Calculated properties

Crystal & Case & Method & Remark & Hf 4f7/2 BE shift from the substrate signal [eV] & Hf 4f7/2 initial-state shift vs. the substrate line [eV] & Final-state component of the Hf 4f7/2 CLS (referenced to the substrate line) [eV] \\
\hline
hydroxylated monoclinic HfO2(-111) surface (2.3 terminal OH/nm², 2.3 bridging OH/nm²) & surface Hf atom (bonded to 6 O, and to F of the adsorbate; 1.9 Å below the adsorbate-free surface's top heavy atom) beside intact adsorbed SF6, coverage 0.76 per nm² & r2SCAN ΔSCF on r2SCAN+rVV10 geometries & its lab check passed, but had no case like this; less sure for a transition metal in a compound & -0.09 & -0.19 & 0.10 \\